With HSE06 hybrid DFT, we obtain for Cu3MgNi4V16O48 (C2) a calculated energy gap of 3.4 eV.
With r2SCAN+U, we obtain for ZnMnGe2O6 (C2/c) a V/N of 12 Å3/atom.
Calculations on Zr₄NbC₅ (No. 139) with r2SCAN meta-GGA yield a density of 6.78 g/cm3, an energy relative to the most stable decomposition products of 17 meV/atom, a cohesive energy per atom of 7.66 eV per atom and a density of states at the Fermi energy of 0.21 per eV per atom.
With r2SCAN meta-GGA, we obtain for HfTi2O6 (C2/m) a V/N of 11 Å3/atom.
With r2SCAN+U, we obtain for inverse trirutile Mn₂TeO₆ (No. 136) a bulk modulus B of 175 GPa.
Calculations on a Zn interstitial defect in Pd₅Si (No. 12) with r2SCAN meta-GGA yield a voltage on addition of one Zn atom of -0.01 V, a change in cell volume induced by one extra zinc atom of 32.8 Å³ and a Δμ_tot of the cell upon incorporation of a single Zn atom of 0.00 μB.
Calculations on PrScO3 (Pnma) with r2SCAN meta-GGA yield a density of 5.92 g/cm3 and an energy relative to the most stable decomposition products of -59 meV/atom. In the lab, it shows a density of 5.965 g/cm³ (perovskite, from unit-cell volume).
With HSEsol, we obtain for BeZnSn₂As₄ (No. 82) a calculated energy gap of 1.2 eV.
Calculations on BaAl₂Si₂ (No. 62) with r2SCAN meta-GGA yield a formation energy from the elements of -0.4 eV per atom.
Calculations on La5Ge3 (P63/mcm) with GGA-PBEsol yield a V/N of 29 Å3/atom.
Calculations on SrMg5Pt2 (Immm) with r2SCAN+rVV10 yield a density of 5.56 g/cm3, an energy relative to the most stable decomposition products of 17 meV/atom, a cohesive energy per atom of 3.49 eV per atom and a density of states at the Fermi energy of 0.54 per eV per atom.
Calculations on Hf₂ZrSi₂ (No. 26) with r2SCAN meta-GGA yield a V/N of 18 Å3/atom.